Computed values

[rev-vdW-DF2] Ta(NH3)Br4(ads) → TaBr4(ads) + NH3(ads) on ε-TaN(10-11) (N termination): length of the breaking Ta-N bond in the transition state = 2.89 Å, magnitude of the TS imaginary frequency with the slab atoms held fixed = 534 cm-1, Q_ads^TS (Bader, net) = -0.51 e, ZPE correction to E_a,fwd = -0.08 eV